Simulation summary

crystal  symmetry  case  method  remark  result
a single N adatom on Cu(110)  -  -  transition-state theory on r2SCAN+rVV10  this method missed its lab check on barriers  site-to-site jump frequency per path along the second-easiest direction at 25 °C 1.4e-05 s⁻¹; site-to-site jump frequency per path along the second-easiest direction at 100 °C 0.054 s⁻¹; site-to-site jump frequency per path along the second-easiest direction at 250 °C 640 s⁻¹; site-to-site jump frequency per path along the second-easiest direction at 400 °C 110000 s⁻¹
the reaction 2 RuSi(s) + RuO4(g) → 2 SiO2(s) + 3 Ru(s)  -  -  RPBE//rev-vdW-DF2  this method missed its lab check, putting depositions too far uphill  electronic energy of reaction -9.77 eV; ΔG_rxn (200 °C, each gas at 1 bar) -8.55 eV; ΔG_rxn (300 °C, each gas at 1 bar) -8.32 eV; ΔG_rxn (400 °C, each gas at 1 bar) -8.10 eV
isolated system of one neutral cobalt atom and one neutral strontium atom  -  lowest-energy state found, ratio of the interatomic potential to the unscreened nuclear repulsion  scalar-relativistic r2SCAN  not checked against measurements  Coulomb screening function at an internuclear distance of 0.25 Å 0.177; Coulomb screening function at an internuclear distance of 0.3 Å 0.140; Coulomb screening function at an internuclear distance of 0.35 Å 0.108; Coulomb screening function at an internuclear distance of 0.4 Å 0.0855; Coulomb screening function at an internuclear distance of 0.45 Å 0.0691; Coulomb screening function at an internuclear distance of 0.5 Å 0.0561
the aqueous cleavage of the Si-H bond of Si(SiH3)3-H (a cluster model of silicon) by NH3  -  3 further explicit waters, etchant at 1 mol/L, direct path with no adduct  DLPNO-CCSD(T)/CBS//B3LYP-D4 plus ωB97M-V/SMD solvation  this method missed its lab check  reactant-complex free energy at 25 °C, referenced to the free reactants 34.8 kJ mol⁻¹; G(TS1) − G(separated reactants) for Si-N formation and Si-H cleavage at 25 °C 175.5 kJ mol⁻¹; ΔG(separated reactants → intermediate) at 25 °C, with the bond cleaved and a new substituent on the central atom 169.7 kJ mol⁻¹; ΔGPC relative to isolated reactants (T = 25 °C) 28.2 kJ mol⁻¹
antipolar Pbca ZrO2 (001) slab in vacuum (6 cation layers)  -  indices based on a 10.1 × 5.3 × 5.1 Å unit cell, -1.5% in-plane biaxial strain, no adsorbates  r2SCAN on r2SCAN+rVV10 geometries  not checked against measurements  surface energy per unit area (mean of both faces, relative to the equally strained crystal) 1.79 J/m2; energy with respect to strain-free monoclinic bulk (P21/c) 547.7 meV per cation; bulk energy change from the unstrained monoclinic (P21/c) phase to the parent crystal at the slab's strain 68.8 meV per cation; abs. face-to-face vacuum-level offset 0.00 eV
N at the coincidence interface of Ir(111) with N-terminated WC-type TaN(0001)  -  one solute per 1.02 nm² of interface, lattice-matched at 16:13 surface cells with a 13.9° twist, mismatch strain of 2.7% and 2.7% taken up by TaN  r2SCAN meta-GGA  this method missed its lab check; an idealized interface, with no sites tried inside the TaN; the fracture surfaces are metastable  free-surface minus interface segregation energy per solute atom (Rice-Wang, negative = embrittling), with the solute on the TaN fracture surface -0.26 eV; shift in the work of separation per unit interface area due to segregation, for cleavage leaving the solute on TaN -0.04 J/m2
Cd-for-W substitution in a freestanding 2H-phase WSe2 monolayer  -  -  rev-vdW-DF2  not checked against measurements  uncharged-defect formation energy (μ_Cd from hcp Cd, μ_W from bcc W) 4.56 eV
gaseous ZnCl(Me-amd)⁻  -  doublet, anion of: chloro(N,N'-dimethylacetamidinato)zinc  ωB97X-D3(BJ)  -  Zn–Cl interatomic distance 2.314 Å; distance from central Zn to ligand N 2.154 Å; Cl–Zn–N angle 109 degrees; θ(N–Zn–N) 62 degrees
theta-TaN  No. 187  -  RPBE + Boltzmann transport  the same calculation in r2SCAN missed its lab check  a-axis electron mean free path at 295 K, ρλ/ρph 60.8 nm; electron mean free path λ along c at 295 K, from the ρλ product and the phonon-limited resistivity 72.3 nm; electron mean free path along [100], weighted by contribution to the current, at 295 K 82.4 nm; current-weighted average electronic mean free path in the c direction at 295 K 90.8 nm
an O dangling bond (backed by one Si) with added H near the interface of SiO2 on Si(001) (model 4)  -  3.1 Å into the amorphous SiO2 from interface 2  HISS  one site in one model; shallow levels aren't counted; a lower structure may be missing  stable charge state throughout the Si band gap 0.00 e
bulk solid FeRu2(CO)12  -  molecular crystal, space group Aea2, 4 formula units per primitive cell  rev-vdW-DF2  this method missed its lab check on differences between like compounds; this functional's sublimation energies depend on the pseudopotentials  ΔE_sub (static, no vibrations) 105.5 kJ mol⁻¹; subl. enthalpy (298 K, ΔE_static − 2RT approximation) 100.6 kJ mol⁻¹; energy cost of breaking up the lattice into free molecules without geometry relaxation 110.7 kJ mol⁻¹; ΔE_intra (crystal conformation → relaxed gas-phase conformation) -5.2 kJ mol⁻¹
gas-phase reaction TiEt(NMe2)3 → TiH(NMe2)3 + C2H4  -  -  ωB97M-V//PBE0-D3(BJ)  not checked against measurements  HTS − H_reactants at 298 K, single step 159.7 kJ mol⁻¹; one-step free-energy barrier, ΔG‡, at T = 298 K and p = 1 bar 163 kJ mol⁻¹; one-step free-energy barrier, ΔG‡, at T = 500 K and p = 1 bar 166 kJ mol⁻¹; one-step free-energy barrier, ΔG‡, at T = 700 K and p = 1 bar 168 kJ mol⁻¹